DFT results

The (001) facet of sodium pentahydrogen bis(phosphate) in P21/c, no. 14 (terminated by H (out of HO2), with O (out of PO), H, O, P (out of PO), 2 O (out of HO2) and HO2 beneath, from the bulk band edges) was studied in r2SCAN, where its VBM depth below vacuum equals 7.46 eV.

Within r2SCAN with HSE06 band edges, Zr vacancy in La4Zr3O12 in P1 (site 1a at 0.84 0.7 0.46, in the growth that favours it most) is found to have a formation energy for E_F in the middle of the band gap of 1.22 eV.

Within r2SCAN with HSE06 band edges, the point defect O_i in strontium scandate in Pnma, no. 62 (remark: further charges may be stable) is found to have a luminescence band width at room temperature for capture of a hole by the defect with charge -2 of 0.72 eV.

Within r2SCAN with HSE06 band edges, the point defect H_i in spinel trigermanium tetranitride is found to have an E(+1/-1) - E_VBM of 2.71 eV and an E_CBM - E(+1/-1) of 0.73 eV.

Migration of the fluorine interstitial in α-quartz silicon(IV) oxide (1- charge state) was studied in RPA+ on HSE06's orbitals (remark: this method missed its lab check), where its migration barrier along [0 0 1] equals 0.28 eV.

The point defect V_Al in rhombohedral lanthanum aluminium oxide (under the most favorable growth conditions for the defect) was studied in r2SCAN with HSE06 band edges (remark: further charges may be stable), where its formation energy for E_F in the middle of the band gap equals 1.04 eV.

Within r2SCAN+rVV10 with HSE06 band edges, the point defect Be_In in zinc-blende indium monoarsenide in F-43m, no. 216 is found to have an E(0/-1) - E_VBM of 0.02 eV and an E_CBM - E(0/-1) of 0.40 eV.

Within r2SCAN+rVV10, electron self-trapping in ordered Cd0.75Zn0.25Te in I-42m, no. 121 (remark: no self-trapped carrier was found) is found to have a trapping energy E_trap of 0.00 eV.